{"compound": "O3PbSr2", "space_group": "Imm2", "method": "r2SCAN+rVV10", "atomic volume [A^3/atom]": 17.2}
{"compound": "Be7LiOs2Si2", "space_group": "P3m1", "method": "r2SCAN", "electron-phonon resistivity at 300 K [uOhm cm]": 47.2}
{"compound": "indium monosulfide", "space_group": "Pnma", "method": "r2SCAN+rVV10", "total magnetic moment per atom [μB per atom]": 0.00}
{"compound": "orthorhombic cesium calcium iodide", "method": "r2SCAN+rVV10", "density [g/cm3]": 4.13, "E_hull (compound itself excluded from the hull) [meV atom⁻¹]": 15, "cohesive energy E_c [eV/atom]": 3.31, "experimental value": "density 4.1 g/cm³ (single crystal)"}
{"compound": "GaPSi", "space_group": "Cm", "method": "HSE06", "atomic volume [A^3/atom]": 20.3}
{"compound": "niobium dioxyfluoride", "space_group": "Cc", "method": "r2SCAN", "electronic part of the relative permittivity (ε_el)": 4.28}
{"compound": "Ba3BrGaS4", "space_group": "I4/mcm", "method": "HSE06", "calculated min. direct gap [eV]": 3.87}
{"compound": "BrFSn", "space_group": "Pnma", "method": "r2SCAN+rVV10", "E_form [eV/atom]": -1.64}
{"compound": "Ge2As2Te5", "space_group": "P-3m1", "method": "G0W0 with spin-orbit coupling", "calculated band gap [eV]": 0.43}
{"compound": "KBrCl4", "space_group": "I4/mcm", "method": "an independent-particle absorption spectrum (r2SCAN+rVV10, shifted to HSE06's gap)", "Δn at 589 nm": 0.452, "RI at 589 nm": 2.32, "calculated absorption onset offset E_onset − E_g [eV]": 0.04}
{"compound": "I5InLi4", "space_group": "I4/m", "method": "r2SCAN+rVV10", "atomic volume [A^3/atom]": 30.1}
{"compound": "AuCs2", "space_group": "Cmcm", "method": "r2SCAN", "minimum plasma energy over polarizations [eV]": 1.37, "solar absorptance α_s (flat surface) [%]": 75, "visible light transmittance of a film 200 nm thick [%]": 14, "E_p,mid/E_p,max of the three principal plasma energies": 0.94}